Relaxed structures from a DFT study of interstitial Cu near the interface of amorphous HfO2 on amorphous InGaZn4O7

They can include metastable forms and reference structures, such as a clean host or a free molecule. Learned potentials proposed many of the starting structures, and made any amorphous part.

A periodic cell (CuGa11Hf40In11O157Zn44, charge +2, net moment 1 μB), relaxed in r2SCAN:
264
Lattice="11 0 0 0 11 0 0 0 26.5684" pbc="T T T"
O 7.551 8.685 0.123
O 4.607 8.596 0.158
O 2.999 6.561 0.552
O 10.763 7.027 0.667
In 1.528 2.7 0.758
Cu 6.919 7.029 0.795
Zn 9.247 5.565 1.054
O 9.795 9.602 1.106
Zn 0.158 10.931 1.065
O 1.934 10.063 1.185
Zn 6.068 1.724 1.299
Zn 2.916 8.439 1.312
O 1.344 4.643 1.431
O 6.086 5.444 1.379
O 5.443 10.765 1.479
In 7.882 10.385 1.55
Zn 3.467 0.155 1.805
Zn 4.334 6.056 1.927
O 10.948 1.71 1.981
O 7.877 1.353 2.32
O 2.711 1.89 2.325
Zn 10.115 8.063 2.321
O 8.953 4.169 2.443
O 8.465 6.916 2.365
Ga 9.336 2.355 2.695
O 5.556 3.003 2.661
Zn 6.882 4.343 2.751
O 4.122 7.793 2.865
Zn 5.312 9.225 2.862
Zn 1.487 5.219 3.21
O 7.043 9.862 3.545
Zn 1.069 1.87 3.627
O 3.495 5.395 3.601
In 3.786 3.205 3.666
O 0.104 6.559 3.663
O 4.058 10.605 3.84
O 10.229 9.193 4.019
In 9.012 5.81 4.138
Zn 5.844 0.403 4.311
O 1.751 3.538 4.373
O 9.956 1.944 4.46
O 7.163 4.843 4.621
O 2.202 8.414 4.606
Zn 10.207 0.027 4.726
Ga 3.578 7.015 4.652
Ga 0.431 7.981 4.812
Zn 8.205 8.999 4.847
O 1.337 0.379 5.031
O 4.982 2.087 5.074
Ga 2.813 10.107 5.075
Zn 6.356 3.361 5.51
O 8.259 7.252 5.622
O 5.08 7.432 5.641
O 10.044 5.013 5.819
Zn 1.056 4.706 5.858
Zn 9.569 3.117 6.073
Zn 6.51 6.161 6.103
O 8.932 10.429 6.109
O 2.412 6.114 6.204
O 6.098 10.877 6.272
Ga 1.216 1.427 6.602
O 0.094 7.911 6.602
O 7.794 2.461 6.72
Zn 5.377 9.024 6.728
Zn 4.688 1.239 6.783
O 3.431 9.705 6.797
O 0.473 3.066 6.877
O 5.368 4.553 6.856
Ga 7.717 0.561 6.953
In 9.453 6.605 7.337
O 2.852 1.233 7.413
Zn 10.318 9.601 7.427
Zn 3.71 5.3 7.484
O 0.076 0.404 7.639
Zn 1.91 7.588 7.623
O 7.626 5.57 7.94
O 6.355 8.372 8.314
In 6.582 3.685 8.424
Ga 2.691 10.511 8.423
O 5.263 2.027 8.477
O 7.711 0.303 8.748
Zn 0.656 3.914 8.697
O 10.717 5.608 8.705
O 9.411 8.422 8.728
O 1.416 9.174 8.711
O 3.458 6.932 8.815
O 2.622 4.184 8.859
Zn 3.326 2.387 9.193
Ga 0.244 0.964 9.41
Zn 4.646 8.376 9.426
In 6.76 6.486 9.609
O 4.197 10.268 9.569
Zn 5.731 0.594 9.674
O 2.042 0.784 9.812
O 10.703 2.638 9.8
In 7.725 9.377 9.788
O 5.35 4.923 9.991
In 10.984 8.984 10.327
O 10.113 10.906 10.349
Zn 8.272 1.384 10.43
O 7.378 3.157 10.399
In 3.287 5.534 10.446
Ga 10.318 5.939 10.454
O 6.061 8.026 10.832
O 8.463 6.143 10.857
O 4.099 2.102 11.005
O 0.611 7.129 10.989
O 6.916 0.002 11.096
Zn 5.58 3.382 11.354
O 8.966 8.886 11.484
In 3.318 10.986 11.512
Zn 8.44 4.297 11.639
O 10.441 4.578 11.714
Zn 10.794 2.648 11.765
O 1.574 9.79 11.886
O 2.306 4.586 12.067
O 3.724 6.908 12.064
Zn 2.077 7.957 12.17
Zn 9.43 10.651 12.236
O 9.1 1.621 12.278
Zn 2.763 2.659 12.399
Zn 8.319 7.411 12.543
Ga 5.178 7.959 12.565
O 4.711 9.748 12.568
Zn 6.381 10.782 12.947
O 1.024 1.824 12.973
Zn 0.57 5.438 13.091
O 5.147 4.016 13.152
O 3.716 0.952 13.43
O 6.561 7.033 13.396
O 8.188 4.112 13.557
Zn 3.489 5.108 13.608
Zn 1.035 10.879 13.699
O 6.55 1.616 13.779
O 1.382 7.118 13.757
Ga 8.28 2.279 13.856
O 9.553 6.667 13.873
O 10.207 9.98 13.872
Zn 6.485 5.095 13.96
Zn 10.743 8.129 14.333
O 7.161 9.589 14.29
O 2.956 3.204 14.407
O 10.932 4.268 14.644
Zn 4.074 10.264 14.586
Hf 4.813 2.226 14.674
O 4.524 8.209 14.708
O 2.178 9.724 14.86
Hf 1.14 2.691 15.001
O 9.311 1.521 15.18
Hf 9.275 5.264 15.34
O 3.104 5.757 15.417
Hf 2.575 7.715 15.4
Hf 8.744 10.32 15.381
Hf 6.502 7.843 15.529
O 0.991 0.855 15.622
O 7.253 5.894 15.604
O 4.768 0.671 16.006
O 5.112 3.764 16.021
O 8.468 8.34 16.118
O 8.196 3.763 16.232
O 0.641 7.922 16.153
O 7.542 0.443 16.573
O 10.263 9.986 16.625
O 1.836 3.292 16.83
Hf 1.315 10.261 16.873
O 5.357 6.546 17.013
O 5.875 9.075 17.039
Hf 3.379 4.624 17.09
O 9.799 6.016 17.137
Hf 8.736 2.062 17.214
O 2.892 8.751 17.171
Hf 6.579 4.697 17.357
Hf 10.093 8.026 17.468
Hf 5.832 0.043 17.673
O 1.933 0.657 18.131
O 10.251 3.488 18.066
Hf 4.446 7.9 18.195
O 10.119 1 18.323
O 7.233 2.831 18.32
O 2.95 6.193 18.32
Hf 0.889 2.265 18.55
O 4.859 4.237 18.482
O 7.659 5.806 18.75
O 0.343 9.361 18.673
O 8.744 8.65 18.928
O 4.658 9.872 18.962
O 7.45 0.229 19.05
O 5.073 1.467 19.223
Hf 9.552 5.083 19.174
O 2.277 3.764 19.257
O 0.266 6.795 19.344
Hf 9.331 10.586 19.61
O 5.567 7.349 19.845
Hf 4.15 3.193 20.067
Hf 1.836 5.657 20.071
Hf 7.619 7.602 20.228
Hf 7.177 1.955 20.296
O 8.634 3.604 20.381
Hf 1.024 8.751 20.415
O 0.561 1.94 20.547
O 2.715 7.531 20.625
Hf 4.323 10.948 20.574
O 10.91 4.635 20.777
O 2.366 10.254 20.762
O 8.943 1.105 20.877
O 8.999 6.386 20.872
O 5.886 3.434 21.058
O 10.818 10.298 21.117
O 3.288 1.655 21.174
O 3.526 4.936 21.253
O 8.305 9.453 21.333
O 6.135 0.502 21.459
Hf 9.969 2.723 21.598
Hf 4.632 7.325 21.702
O 4.799 9.371 21.788
Hf 1.544 0.738 21.936
O 6.719 7.786 22.13
O 10.884 7.927 22.126
O 1.376 5.898 22.359
Hf 10.201 5.86 22.406
Hf 6.66 9.93 22.603
O 7.818 2.507 22.679
O 1.571 3.06 22.877
Hf 6.47 4.04 22.917
O 5.482 5.874 22.976
Hf 9.955 9.831 22.988
O 10.761 1.106 23.061
Hf 2.829 4.493 23.142
O 8.115 5.453 23.198
O 1.275 9.735 23.199
O 10.209 3.966 23.281
O 3.499 7.621 23.357
O 4.543 3.369 23.545
Hf 1.466 7.675 23.54
O 8.274 10.834 23.604
O 2.507 0.8 23.806
O 8.724 8.213 23.974
Hf 7.086 6.974 24.069
O 5.716 0.588 24.258
O 5.914 8.811 24.37
Hf 0.384 2.53 24.54
Hf 7.746 1.529 24.583
O 10.977 6.739 24.603
Hf 4.055 1.831 24.832
O 2.558 5.742 24.756
O 7.013 3.564 24.902
Zn 9.004 4.353 24.947
O 10.635 9.64 25.023
O 9.425 2.278 25.226
Hf 1.794 10.419 25.164
Hf 4.006 7.275 25.346
O 2.382 2.976 25.407
O 2.142 8.399 25.392
O 5.766 6.275 25.557
O 0.059 4.175 25.832
O 3.711 0.021 25.896
O 8.52 6.155 25.863
Hf 9.566 8.169 25.867
Hf 5.639 10.181 25.901
O 0.792 0.997 26.037
O 7.267 0.442 26.326
Zn 5.828 4.342 26.27
Hf 1.139 5.817 26.299
O 5.001 2.583 26.448

A periodic cell (CuGa11Hf40In11O157Zn44, charge +2, net moment 1 μB), relaxed in r2SCAN:
264
Lattice="11 0 0 0 11 0 0 0 26.5684" pbc="T T T"
O 7.485 8.916 0.104
O 4.795 8.416 0.244
O 2.903 6.578 0.605
O 10.659 7.05 0.632
Cu 6.687 7.261 0.55
In 1.535 2.658 0.771
Zn 9.024 5.72 1.111
O 9.777 9.639 1.107
Zn 0.192 10.918 1.088
O 6.045 5.578 1.234
Zn 6.02 1.759 1.31
O 1.958 10.035 1.281
O 1.274 4.599 1.422
Zn 2.936 8.424 1.389
O 5.398 10.771 1.502
In 7.888 10.474 1.593
Zn 3.458 0.134 1.929
Zn 4.313 6.053 1.935
O 10.915 1.714 1.985
Zn 10.13 8.097 2.336
O 7.822 1.406 2.402
O 2.699 1.885 2.361
O 8.893 4.214 2.42
O 8.514 6.997 2.539
O 5.502 3.163 2.552
Ga 9.309 2.411 2.694
Zn 6.826 4.511 2.695
O 4.148 7.792 2.899
Zn 5.343 9.217 2.895
Zn 1.493 5.218 3.19
Zn 1.036 1.903 3.641
O 3.486 5.407 3.604
O 7.062 9.88 3.562
In 3.791 3.225 3.668
O 0.161 6.563 3.686
O 4.086 10.608 3.898
O 10.259 9.221 4.031
In 9.044 5.822 4.182
Zn 5.893 0.4 4.327
O 1.761 3.552 4.384
O 9.963 1.982 4.457
O 7.145 4.9 4.59
O 2.22 8.432 4.606
Zn 10.216 0.057 4.733
Ga 3.583 7.021 4.673
Ga 0.454 7.994 4.819
Zn 8.243 8.985 4.833
O 1.344 0.393 5.038
O 5.048 2.112 5.023
Ga 2.816 10.115 5.108
Zn 6.399 3.402 5.489
O 8.274 7.271 5.676
O 5.088 7.449 5.657
O 10.06 5.022 5.848
Zn 1.076 4.731 5.861
Zn 9.593 3.124 6.095
Zn 6.524 6.189 6.112
O 8.938 10.449 6.105
O 2.437 6.135 6.206
O 6.092 10.898 6.296
Ga 1.236 1.44 6.607
O 0.118 7.935 6.611
O 7.807 2.479 6.719
Zn 5.382 9.041 6.743
Zn 4.714 1.308 6.757
O 3.403 9.654 6.829
O 0.499 3.08 6.883
O 5.38 4.561 6.851
Ga 7.724 0.576 6.956
O 2.884 1.228 7.391
In 9.469 6.628 7.363
Zn 10.326 9.618 7.422
Zn 3.73 5.321 7.491
O 0.088 0.42 7.639
Zn 1.962 7.651 7.605
O 7.633 5.583 7.956
O 6.363 8.391 8.328
In 6.595 3.703 8.424
Ga 2.704 10.526 8.432
O 5.271 2.05 8.474
Zn 0.667 3.928 8.704
O 10.715 5.61 8.722
O 9.422 8.446 8.733
O 1.425 9.196 8.735
O 7.723 0.322 8.751
O 3.475 6.948 8.82
O 2.633 4.198 8.858
Zn 3.34 2.403 9.193
Ga 0.252 0.976 9.41
Zn 4.655 8.391 9.442
In 6.762 6.499 9.621
O 4.208 10.285 9.577
Zn 5.739 0.613 9.668
O 2.054 0.812 9.802
O 10.707 2.649 9.8
In 7.729 9.392 9.791
O 5.354 4.934 9.997
In 10.986 8.994 10.327
Zn 8.279 1.397 10.43
O 7.383 3.167 10.402
In 3.292 5.547 10.447
O 10.123 10.921 10.354
Ga 10.32 5.947 10.467
O 6.065 8.036 10.846
O 8.465 6.154 10.867
O 4.109 2.11 11.006
O 0.608 7.142 10.999
O 6.919 0.014 11.094
Zn 5.585 3.393 11.356
O 8.968 8.897 11.486
In 3.326 10.998 11.513
Zn 8.441 4.305 11.642
O 10.443 4.583 11.722
Zn 10.794 2.653 11.764
O 1.581 9.804 11.888
O 2.31 4.592 12.068
O 3.721 6.919 12.063
Zn 2.076 7.969 12.17
Zn 9.435 10.66 12.237
O 9.101 1.627 12.28
Zn 2.766 2.665 12.395
Zn 8.317 7.423 12.546
Ga 5.174 7.964 12.575
O 4.712 9.755 12.576
Zn 6.385 10.785 12.944
O 1.026 1.827 12.967
Zn 0.579 5.435 13.092
O 5.146 4.018 13.157
O 3.711 0.958 13.429
O 6.561 7.031 13.396
O 8.187 4.113 13.559
Zn 3.488 5.105 13.618
Zn 1.039 10.878 13.692
O 6.548 1.617 13.779
O 1.38 7.119 13.752
Ga 8.276 2.28 13.856
O 9.545 6.668 13.878
O 10.207 9.981 13.871
Zn 6.486 5.096 13.959
Zn 10.74 8.128 14.326
O 7.163 9.582 14.281
O 2.953 3.205 14.405
O 10.931 4.266 14.641
Zn 4.071 10.263 14.583
Hf 4.81 2.227 14.674
O 4.519 8.198 14.698
O 2.178 9.722 14.858
Hf 1.137 2.686 14.993
O 9.308 1.519 15.177
Hf 9.273 5.259 15.336
O 3.093 5.751 15.428
Hf 2.571 7.71 15.392
Hf 8.741 10.318 15.376
Hf 6.503 7.837 15.52
O 0.983 0.85 15.617
O 7.251 5.889 15.605
O 4.761 0.665 15.999
O 5.104 3.757 16.031
O 0.635 7.922 16.147
O 8.461 8.338 16.118
O 8.19 3.759 16.232
O 7.533 0.441 16.561
O 10.252 9.983 16.626
O 1.828 3.286 16.824
Hf 1.306 10.251 16.865
O 5.353 6.533 17.007
O 5.863 9.07 17.02
Hf 3.372 4.617 17.104
O 9.796 6.009 17.134
Hf 8.73 2.057 17.207
O 2.885 8.741 17.165
Hf 6.574 4.692 17.358
Hf 10.086 8.017 17.46
Hf 5.825 0.036 17.664
O 1.927 0.646 18.12
O 10.24 3.484 18.068
Hf 4.443 7.893 18.176
O 10.113 0.996 18.317
O 7.223 2.818 18.314
O 2.943 6.184 18.332
Hf 0.883 2.255 18.531
O 4.858 4.232 18.495
O 0.335 9.343 18.665
O 7.658 5.804 18.754
O 8.743 8.628 18.934
O 7.447 0.208 19.036
O 4.661 9.855 18.954
O 5.067 1.449 19.211
O 2.272 3.748 19.241
Hf 9.55 5.076 19.179
O 0.248 6.779 19.353
Hf 9.327 10.57 19.6
O 5.573 7.364 19.823
Hf 4.141 3.176 20.071
Hf 1.82 5.624 20.082
Hf 7.619 7.59 20.233
Hf 7.169 1.937 20.279
O 8.616 3.591 20.378
Hf 1.012 8.722 20.408
O 0.565 1.925 20.532
O 2.699 7.506 20.639
Hf 4.317 10.925 20.565
O 2.359 10.231 20.715
O 10.903 4.615 20.766
O 8.934 1.085 20.867
O 8.959 6.35 20.921
O 5.865 3.361 21.087
O 10.827 10.286 21.101
O 3.287 1.624 21.171
O 3.497 4.897 21.253
O 8.334 9.459 21.344
O 6.133 0.474 21.439
Hf 9.963 2.702 21.575
Hf 4.62 7.333 21.661
O 4.742 9.374 21.836
Hf 1.537 0.705 21.895
O 6.707 7.865 22.119
O 10.874 7.905 22.123
Hf 10.186 5.835 22.443
O 1.355 5.872 22.367
Hf 6.645 9.945 22.63
O 7.836 2.496 22.691
O 5.661 5.825 22.661
O 1.614 3.066 22.876
Hf 6.465 3.996 22.933
O 10.779 1.079 23.035
Hf 9.934 9.81 22.953
O 10.242 3.901 23.249
Hf 2.824 4.513 23.163
O 1.319 9.687 23.161
O 8.209 5.427 23.357
O 3.513 7.384 23.362
Hf 1.453 7.633 23.542
O 4.558 3.386 23.594
O 8.27 10.817 23.622
O 2.458 0.816 23.796
Hf 7.029 6.96 23.995
O 8.683 8.229 23.968
O 5.726 0.563 24.251
O 5.9 8.799 24.389
Hf 0.414 2.485 24.514
Hf 7.757 1.51 24.603
O 10.916 6.729 24.58
Hf 4.042 1.79 24.819
O 2.447 5.704 24.822
Zn 9.03 4.234 24.92
O 7.07 3.535 24.952
O 10.644 9.64 24.986
Hf 1.785 10.399 25.115
O 9.476 2.162 25.207
O 5.557 6.056 25.219
O 2.354 2.954 25.42
Hf 3.929 7.196 25.404
O 2.179 8.407 25.358
O 10.944 4.171 25.784
O 3.716 10.924 25.839
Hf 9.484 8.256 25.869
Hf 5.667 10.164 25.93
O 8.228 6.434 26.003
O 0.823 0.959 26.059
Zn 5.778 4.32 26.236
Hf 1.018 5.786 26.322
O 7.208 0.547 26.379
O 4.949 2.561 26.424

A periodic cell (CuGa11Hf40In11O157Zn44, charge +2, net moment 1 μB), relaxed in r2SCAN:
264
Lattice="11 0 0 0 11 0 0 0 26.5684" pbc="T T T"
O 4.393 8.709 0.11
O 6.974 8.922 0.503
O 0.003 7.16 0.573
O 2.964 6.516 0.659
In 1.494 2.424 0.88
O 9.661 9.511 0.912
Zn 7.543 6.858 1.031
Zn 0.14 10.748 1.094
Zn 5.662 1.79 1.214
O 6.162 5.493 1.344
Zn 2.688 8.326 1.39
O 1.354 4.42 1.45
O 5.264 10.936 1.489
Cu 5.574 8.448 1.563
In 7.837 10.468 1.607
O 1.845 9.956 1.655
Zn 4.388 5.954 1.982
O 10.844 1.515 2.098
Zn 10.167 7.952 2.191
Zn 3.451 10.918 2.202
O 2.691 1.744 2.49
O 5.438 3.122 2.547
Zn 6.93 4.279 2.698
O 8.498 7.097 2.685
O 4.272 7.825 2.712
O 8.874 3.953 2.768
O 7.802 1.119 2.877
Ga 9.293 2.204 2.966
Zn 1.457 5.086 3.199
O 3.47 5.389 3.646
O 6.981 9.645 3.59
Zn 1.05 1.759 3.719
In 3.775 3.152 3.721
O 0.153 6.418 3.709
Zn 5.319 8.781 4.042
O 10.304 9.105 3.951
Zn 6.09 0.443 4.123
In 9.048 5.651 4.122
O 4.159 10.44 4.106
O 1.768 3.466 4.431
O 7.056 4.894 4.606
O 2.261 8.249 4.611
O 10.104 1.815 4.654
Zn 8.334 8.792 4.684
Ga 0.447 7.881 4.787
Zn 10.259 10.879 4.779
Ga 3.44 6.764 4.922
O 5.097 2.05 5.001
O 1.361 0.219 5.107
Ga 2.791 9.959 5.208
Zn 6.41 3.363 5.498
O 5.074 7.478 5.536
O 8.297 7.156 5.684
Zn 1.035 4.609 5.895
O 10.053 4.916 5.881
Zn 6.565 6.139 6.118
O 8.933 10.293 6.098
Zn 9.611 3.024 6.191
O 2.426 5.983 6.333
O 6.096 10.816 6.254
Ga 1.229 1.332 6.635
O 0.149 7.87 6.6
Zn 4.735 1.207 6.702
O 7.802 2.387 6.725
Ga 7.732 0.457 6.919
O 5.376 4.565 6.866
Zn 5.365 9.046 6.867
O 3.357 9.444 6.921
O 0.539 2.986 6.962
O 2.906 1.081 7.365
In 9.484 6.543 7.353
Zn 10.3 9.531 7.439
Zn 3.738 5.193 7.638
O 0.054 0.346 7.663
Zn 1.917 7.592 7.706
O 7.657 5.501 7.989
O 6.334 8.287 8.344
O 5.256 1.995 8.439
In 6.604 3.635 8.416
Ga 2.687 10.448 8.475
O 7.699 0.235 8.727
O 10.766 5.59 8.732
Zn 0.666 3.876 8.758
O 9.411 8.365 8.76
O 1.381 9.153 8.797
O 2.629 4.121 8.936
O 3.448 6.893 8.867
Zn 3.352 2.323 9.185
Ga 0.233 0.933 9.42
Zn 4.635 8.326 9.516
Zn 5.752 0.564 9.639
In 6.764 6.437 9.633
O 4.207 10.232 9.595
O 2.043 0.784 9.795
O 10.662 2.6 9.809
In 7.719 9.335 9.808
O 5.34 4.889 9.994
Zn 8.295 1.353 10.413
O 7.38 3.119 10.394
In 10.949 8.968 10.379
O 10.087 10.901 10.369
In 3.294 5.508 10.506
Ga 10.319 5.928 10.469
O 8.466 6.124 10.877
O 6.088 7.999 10.863
O 4.109 2.078 11.01
O 0.589 7.118 11.048
O 6.924 10.992 11.087
Zn 5.594 3.35 11.364
O 8.96 8.874 11.508
In 3.327 10.991 11.528
Zn 8.444 4.266 11.634
O 10.445 4.559 11.717
Zn 10.78 2.631 11.773
O 1.575 9.806 11.896
O 2.299 4.588 12.105
O 3.726 6.939 12.054
Zn 2.078 7.974 12.186
O 9.085 1.621 12.292
Zn 9.393 10.653 12.255
Zn 2.772 2.659 12.399
Zn 8.313 7.393 12.558
Ga 5.176 7.97 12.603
O 4.721 9.759 12.567
Zn 6.381 10.803 12.941
O 1.033 1.825 12.958
O 5.141 4.024 13.146
Zn 0.549 5.465 13.094
O 3.72 0.961 13.437
O 6.56 7.032 13.414
O 8.179 4.122 13.551
Zn 3.483 5.101 13.642
Zn 1.033 10.881 13.691
O 6.543 1.633 13.773
O 1.388 7.134 13.773
Ga 8.274 2.293 13.868
O 9.567 6.669 13.876
O 10.204 9.987 13.871
Zn 6.481 5.095 13.97
Zn 10.743 8.142 14.34
O 7.166 9.6 14.271
O 2.954 3.208 14.409
O 10.921 4.277 14.635
Zn 4.072 10.278 14.592
Hf 4.81 2.245 14.679
O 4.52 8.22 14.692
O 2.179 9.734 14.857
Hf 1.128 2.7 14.977
O 9.318 1.542 15.182
Hf 9.276 5.273 15.348
O 3.102 5.774 15.423
Hf 2.572 7.732 15.416
Hf 8.739 10.339 15.371
Hf 6.506 7.858 15.529
O 0.982 0.866 15.593
O 7.259 5.91 15.607
O 4.749 0.697 16.008
O 5.104 3.789 16.021
O 8.465 8.36 16.113
O 8.183 3.773 16.217
O 0.642 7.947 16.16
O 7.52 0.478 16.532
O 10.251 10.011 16.615
O 1.81 3.328 16.804
Hf 1.31 10.298 16.866
O 5.364 6.591 17.003
O 5.862 9.118 17.007
Hf 3.368 4.641 17.098
O 9.801 6.042 17.133
Hf 8.714 2.082 17.214
O 2.896 8.806 17.174
Hf 6.579 4.734 17.358
Hf 10.096 8.054 17.469
Hf 5.83 0.081 17.656
O 1.93 0.72 18.087
O 10.227 3.528 18.058
Hf 4.449 7.944 18.182
O 10.136 1.047 18.292
O 7.225 2.889 18.32
O 2.94 6.243 18.277
Hf 0.888 2.326 18.509
O 4.862 4.284 18.482
O 7.656 5.855 18.741
O 0.321 9.42 18.651
O 8.733 8.697 18.915
O 7.473 0.31 18.999
O 4.719 9.896 18.971
O 5.068 1.514 19.206
O 2.291 3.82 19.213
Hf 9.54 5.121 19.168
O 0.265 6.879 19.316
Hf 9.341 10.633 19.562
O 5.591 7.404 19.82
Hf 1.833 5.715 20.036
Hf 4.155 3.252 20.072
Hf 7.627 7.663 20.233
Hf 7.174 2.008 20.29
O 8.613 3.66 20.376
Hf 1.04 8.797 20.379
O 0.591 2.026 20.52
O 2.741 7.606 20.567
O 2.368 10.335 20.565
Hf 4.327 10.995 20.551
O 10.921 4.693 20.729
O 8.944 1.144 20.849
O 8.977 6.426 20.892
O 5.875 3.452 21.086
O 10.846 10.376 21.056
O 3.299 1.697 21.182
O 3.552 5.051 21.161
O 8.327 9.544 21.307
O 6.137 0.544 21.431
Hf 9.969 2.763 21.565
Hf 4.653 7.406 21.654
Hf 1.542 0.744 21.819
O 4.707 9.453 21.868
O 6.706 7.955 22.109
O 10.881 8.03 22.088
O 1.367 6.012 22.298
Hf 10.207 5.906 22.412
Hf 6.633 10.016 22.63
O 7.834 2.566 22.681
O 5.656 5.924 22.721
Hf 6.512 4.109 22.928
Hf 9.86 9.923 22.861
O 10.799 1.17 22.965
O 1.707 3.329 22.986
O 1.593 9.763 22.993
Hf 2.929 4.763 23.105
O 10.254 3.971 23.205
O 8.221 5.533 23.34
O 3.491 7.303 23.344
Hf 1.458 7.767 23.483
O 4.58 3.536 23.589
O 8.237 10.92 23.597
O 2.324 1.035 23.762
O 8.743 8.351 23.869
Hf 7.08 7.096 24.078
O 5.686 0.714 24.277
O 5.985 8.953 24.417
Hf 0.464 2.548 24.492
O 10.935 6.761 24.5
Hf 7.747 1.6 24.623
O 10.785 9.639 24.739
Hf 3.964 1.967 24.776
O 7.128 3.652 24.95
Zn 9.068 4.301 24.913
O 2.455 5.697 24.886
Hf 1.807 10.486 24.978
O 9.509 2.161 25.135
O 5.595 6.231 25.323
O 2.177 8.488 25.294
Hf 3.869 7.194 25.425
O 2.279 2.934 25.592
O 10.892 4.193 25.734
Hf 9.808 8.101 25.669
O 3.631 0.094 25.763
O 8.292 6.737 25.836
Hf 5.564 10.331 25.913
O 0.771 0.859 26.091
Zn 5.855 4.464 26.227
O 4.91 2.773 26.33
O 7.199 0.623 26.424
Hf 1.072 5.627 26.408
